Calculated properties

## marcasite-type RuTe2 (Pnnm)
r2SCAN results
density ρ: 8.53 g/cc
energy above the convex hull of competing phases: -398 meV per atom
cohesive energy: 4.01 eV per atom
experiment: RuTe2 (pyrite, Pa-3): density 9.066 g/cm³

## ordered Zr$_{0.5}$Ti$_{2.5}$N$_{2}$ (C2/m, No. 12), S interstitial (S$_\text{i}$)
revTPSS results
binding energy of an extra sulfur atom to the host lattice: 1.34 eV
volume occupied by a single inserted S atom: 12.2 Å³
change in the cell's net magnetic moment due to a single sulfur interstitial: 0.00 μ_B

## NiAs-type PtPb(21$\bar{3}$0)
r2SCAN results
work function: 4.29 eV

## Zr$_{3}$Ta$_{3}$N (Fd$\bar{3}$m, No. 227)
r2SCAN results
shear modulus of elasticity: 56 GPa
Young's modulus (Y): 150 GPa

## MgTlAs (P2$_{1}$/m, No. 11), spin polarization neglected
optB86b-vdW results
atomic volume: 25.2 Å³ per atom

## Hg$_{2}$CdTe$_{2}$S (Cmc2$_{1}$, No. 36), Cu interstitial (Cu$_\text{i}$)
a hydrogen-like model (on r2SCAN+rVV10's band mass) results
remark: a hydrogen-like estimate
donor ionisation energy (E$_{C}$ − E$_{D}$): 0.00 eV
depth ΔE of the deepest defect level from the closer of E$_{c}$ and E$_{v}$: 0.00 eV

## Y3In (P63/mmc)
r2SCAN+rVV10 results
E$_{surf}$ for the lowest-energy termination of the most easily formed face: 1.16 J/m^2

## pyrite-type MgSe$_{2}$
HSE06 results
atomic volume: 22.5 Å³ per atom

## Hf$_{3}$BN$_{2}$(010) (Cmcm, No. 63)
RPBE results
ΔE$_{ads}$ of undissociated N$_{2}$ at the RPBE level: -0.20 eV

## Bi$_{2}$SnSe$_{4}$ (R$\bar{3}$m, No. 166)
HSE06+D3 results
computed bandgap energy: 0.52 eV

## ZrAuZn (P6$_{3}$/mmc, No. 194)
r2SCAN results
density ρ: 10.69 g/cc
energy above the convex hull of competing phases: 54 meV per atom
cohesive energy: 4.01 eV per atom
total density of states (TDOS) at E$_{F}$: 0.45 per eV per atom

## TiMo$_{2}$AlC$_{2}$ (P6$_{3}$/mmc, No. 194)
r2SCAN results
shear modulus of elasticity: 139 GPa
Young's modulus (Y): 349 GPa

## Sc$_{3}$GaO$_{6}$(12$\bar{3}$2) (R$\bar{3}$, No. 148)
r2SCAN results
specific surface energy: 1.57 J/m^2

## AuTi$_{7}$(CO$_{3}$)$_{16}$ (P$\bar{1}$, No. 2)
r2SCAN results
shear modulus of elasticity: 24 GPa
Young's modulus (Y): 57 GPa

## Ti$_{2}$Si(101) (I4/mcm, No. 140)
BEEF-vdW, on RPBE's structures results
H adsorption energy (BEEF-vdW): -0.99 eV
S adsorption energy (BEEF-vdW): -3.42 eV
hydrogen adsorption energy minus sulfur adsorption energy with the BEEF-vdW functional: 2.43 eV

## orthorhombic AgPt<sub>4</sub>Tb (Cmmm, #65)
r2SCAN results
atomic volume: 18.5 Å³ per atom

## Bi5Ir2O12 (C2/m), (10-1) surface
RPBE results
E$_{ads}$(H) from RPBE: -0.90 eV

## Ag2Al2SeS3 (C2)
r2SCAN+rVV10 results
smallest splitting between the lowest and next conduction bands near the conduction band minimum: 0.68 eV
m*$_{e}$ along the lightest axis: 0.22 m_0
maximum directional electron effective mass: 0.24 m_0
abs(E$_{c}$↑ − E$_{c}$↓): 0.00 eV
vertical energy gap from the conduction band edge to the next band up: 0.73 eV
minimum energy spacing between the highest and second-highest valence bands near the band edge: 0.19 eV

## ordered CuIn$_{0.5}$Al$_{0.5}$Se$_{0.5}$S$_{1.5}$(100) (P1, No. 1)
r2SCAN results
specific surface energy: 0.50 J/m^2

## tetragonal tungsten bronze Ba$_{3}$Nb$_{5}$O$_{15}$(110)
r2SCAN results
specific surface energy: 1.02 J/m^2

## ScHf$_{5}$N$_{3}$ (C2/m, No. 12)
r2SCAN results
magnetic moment per atom: 0.00 Bohr magnetons per atom

## TmFe3Si2 (P6/mmm)
r2SCAN results
remark: 4f levels left out
computed bandgap energy: 0.00 eV

## Cd$_{2}$Al$_{2}$O$_{5}$(11$\bar{2}$0) (R3m, No. 160)
r2SCAN results
specific surface energy: 0.42 J/m^2

## FeAlO(PO$_{4}$) (P2$_{1}$/c, No. 14)
r2SCAN+U results
atomic volume: 12.8 Å³ per atom